Task: estimate the r2SCAN result for Hf2CN (R-3m).
Answer: formation energy from the elements -1.58 eV/atom